Calculated properties

the second transition state in the aqueous cleavage of the In-N bond of In(OH)2(H2O)-NHIn(OH)2(H2O) (a cluster model of InN) by H3PO4 (3 further explicit waters, etchant at 1 mol/L, a path on which the metal first binds the new group; at this point: In-N breaks and H transfer) was studied in B3LYP-D4/C-PCM, where its In–N(leaving group) distance equals 2.942 Å and its magnitude of the imaginary frequency ν‡ equals 157 cm-1.
TS2 for cleavage of the In–N bond of the InN model cluster In(NH2)2(NH3)-NHIn(NH2)2(NH3) by HCl in water (3 further explicit waters, etchant at 1 mol/L, its parts already together, a path on which the metal first binds the new group; at this point: In-N breaks) was studied in B3LYP-D4/C-PCM, where its In–N(leaving group) distance equals 3.112 Å and its magnitude of the imaginary frequency ν‡ equals 99 cm-1.